First-principles data

SrHgO₂ (R3̄m, No. 166), +1.5% (0001) biaxial strain, out-of-plane dimension fixed; DFT-LDA; strain-induced change in total energy: 3.818 meV atom⁻¹; average in-plane stress (tensile positive): 2.096 GPa